* delafossite CuScO2 in R-3m, (10-10) surface, 3.7 Å film: DFT (PBE) (remark: doubtful: it includes the strain energy of another functional's geometry) surface energy 2.0 J/m²
* hafnium(IV) carbide (HfC) in P6_3/mmc, #194, (0001) surface plane, 7.0 Å film: DFT (PBE) surface energy 1.6 J/m² [lab value: HfC (phase not stated): mean surface energy = 1.825 J/m² (1773 K, multiphase equilibrium)]
* Rb2Se3 in Cmc21, (110) surface, 6.2 Å film: PBE+D3 (remark: doubtful: it includes the strain energy of another functional's geometry) surface energy 0.4 J/m²
* orthorhombic caesium lead bromide in Pnma, #62, (010) surface plane, 4.7 Å film: PBEsol+D3 surface energy 0.3 J/m²
* rocksalt titanium(III) nitride, (001) surface plane, 4.3 Å film: PBE+rVV10L (remark: doubtful: it includes the strain energy of another functional's geometry) surface energy 1.7 J/m²
* Al2Cu in P-3m1, #164, (11-20) surface plane, 7.1 Å film: DFT (r2SCAN) surface energy 1.2 J/m²
* WC-type TaC in P-6m2, (11-20) surface, 4.5 Å film: DFT (PBEsol) surface energy 2.9 J/m² [lab value: TaC (phase not stated): mean surface energy = 1.29 J/m² (1373 K)]
* NbC in F-43m, (110) surface, 6.8 Å film: SevenNet-l3i5 (machine-learned potential) surface energy 1.7 J/m² [lab value: NbC (Fm-3m): mean surface energy = 2.35 J/m²]
* cobaltous fluoride (CoF2) in P4_2/mnm, #136, (100) surface plane, 9.2 Å film: CHGNet 0.3.0 (machine-learned potential) surface energy 0.4 J/m²
* CoCuO4 in Cmmm, (100) surface, 6.0 Å film: MACE-MPA-0 (machine-learned potential) surface energy 0.6 J/m²
* brookite TiO2 in Pbca, (010) surface, 13.8 Å film: MACE-MPA-0 (machine-learned potential) surface energy 0.8 J/m² [lab value: TiO2 (brookite, Pbca): mean surface energy = 1 J/m² (calorimetry)]
* Th2S3-type Ti2O3 in Pnma, (100) surface, 7.9 Å film: DFT (PBE) surface energy 1.4 J/m²